Computed values

Task: estimate the DFT-PBEsol result for hexagonal Pd2 Pt1 Sn3 Y3 in P-62m, hexagonal.
Answer: formation energy per atom -1.0 eV/atom

Q: What does DFT-r2SCAN give for Hg6TeS5 in P1 (remark: doubtful: it includes the strain energy of another functional's geometry)?
A: The formation energy per atom is -0.2 eV/atom.

Task: estimate the DFT-PBEsol result for CoCuIn3 in P3m1.
Answer: formation energy per atom 0.0 eV/atom

Q: What does DFT-PBEsol give for tetragonal Ag1 Au1 In1 in I4mm, tetragonal?
A: The formation energy per atom is -0.1 eV/atom.

Q: What does DFT-PBEsol give for hexagonal Cu2 Hf3 Pt1 Zn3 in P-62m, hexagonal?
A: The formation energy per atom is -0.4 eV/atom.

Q: What does SOGGA give for orthorhombic In1 Pd3 Sn2 in Cmcm, orthorhombic (remark: doubtful: it includes the strain energy of another functional's geometry)?
A: The formation energy per atom is -0.5 eV/atom.

Q: What does DFT-r2SCAN give for Ti3Zn3N in Fd-3m?
A: The formation energy per atom is -0.8 eV/atom.

Task: estimate the DFT (LDA) result for orthorhombic Al1 Ge1 O5 Y1 in Pbam, orthorhombic (remark: doubtful: it includes the strain energy of another functional's geometry).
Answer: formation energy per atom -3.2 eV/atom

Q: What does vdW-DF2 give for Mg3Au4Zn in P4/mmm (remark: doubtful: it includes the strain energy of another functional's geometry)?
A: The formation energy per atom is -0.5 eV/atom.

Q: What does DFT-r2SCAN give for rhombohedral Ag1 La1 Mg1 Pd1 in R3m, rhombohedral?
A: The formation energy per atom is -0.5 eV/atom.

Task: estimate the DFT-r2SCAN result for Ga2SiS in I-42d.
Answer: formation energy per atom -0.3 eV/atom

Task: estimate the PET-OMat-S (machine-learned potential) result for CaF2-type UN2.
Answer: formation energy per atom -1.5 eV/atom

Task: estimate the SevenNet-0 (machine-learned potential) result for hexagonal Ag1 Al3 Ge2 La3 in P-62m, hexagonal.
Answer: formation energy per atom -0.6 eV/atom

Q: What does PET-OMat-S (machine-learned potential) give for HgSb2 in I41/amd?
A: The formation energy per atom is 0.1 eV/atom.

Task: estimate the r2SCAN+rVV10 result for monoclinic Cs2 F4 O2 W1 in C2/m, monoclinic (remark: doubtful: it includes the strain energy of another functional's geometry).
Answer: formation energy per atom -2.8 eV/atom

Task: estimate the DFT-PBEsol result for BaCa4Te3Se2 in Cm.
Answer: formation energy per atom -1.8 eV/atom